Simulation summary

C<sub>2</sub>Cl<sub>4</sub>N<sub>3</sub>P (Cmcm, #63) (at 0.5 gigapascals) was studied in HSE06+D3 (remark: doubtful), where its mean electron effective mass equals 3.85 electron masses.
pyrite-type SiN<sub>2</sub> ((001)-plane biaxial strain: +2.4%) was studied in SCAN+rVV10, where its mean electron effective mass equals 0.60 electron masses.
Within rVV10, C8H19AlCl2N2 (P21, No. 4) is found to have a mean electron effective mass of 1.10 electron masses.
Within r2SCAN, orthorhombic lanthanum tantalate ([001]–[100] shear strain: +2.25%) is found to have a mean electron effective mass of 1.51 electron masses.
InAlPAs (P3m1, #156) was studied in SCAN, where its mean electron effective mass equals 0.11 electron masses.
Ba<sub>2</sub>SrSn<sub>2</sub>O<sub>7</sub> (I4/mmm, #139) was studied in HSE06, where its mean electron effective mass equals 0.35 electron masses.
PdSiS (Pca21) was studied in MS-B86bl, where its mean electron effective mass equals 0.20 electron masses.
Within TASK, NaCuCdS<sub>2</sub> (P3m1, #156) (at 3 gigapascals) is found to have a mean electron effective mass of 0.27 electron masses.
Within PBEsol, CsTaAs<sub>2</sub>O<sub>8</sub> (C2/m, #12) ((010)-plane biaxial strain: +0.5%) is found to have a mean electron effective mass of 0.97 electron masses.
Al<sub>5</sub>Sb<sub>3</sub>As<sub>2</sub> (C2, #5) was studied in TASK (remark: doubtful), where its mean electron effective mass equals 0.33 electron masses.
C<sub>14</sub>H<sub>14</sub>N<sub>4</sub>O<sub>4</sub> (P-1, #2) ((100)-plane biaxial strain: +1.5%) was studied in r2SCAN+D3(BJ) (remark: doubtful), where its mean electron effective mass equals 4.17 electron masses.
Ti<sub>3</sub>Si<sub>4</sub>C<sub>7</sub> (R3m, #160) ((0001)-plane biaxial strain: +2.4%, cell clamped out of plane) was studied in HLE16 (remark: doubtful), where its mean electron effective mass equals 1.00 electron masses.